Calculated properties

When chlorine atoms randomly occupying silicon lattice sites in nickel disilicide (NiSi$_{2}$) (Fm$\bar{3}$m) (5.8 per 100 lattice sites, or 9% of the Si sites) is calculated with GGA-PBEsol (remark: many defects may have changed form on relaxing), the typical Cl–Cl nearest-neighbor distance is 3.06 Å, the typical d$_{NN}$(Cl→Ni) is 2.25 Å, the typical d$_{NN}$(Cl→Si) is 2.29 Å, the typical Ni–Ni nearest-neighbor distance is 3.67 Å, the typical d$_{NN}$(Ni→Si) is 2.28 Å and the typical Si–Si nearest-neighbor distance is 2.61 Å.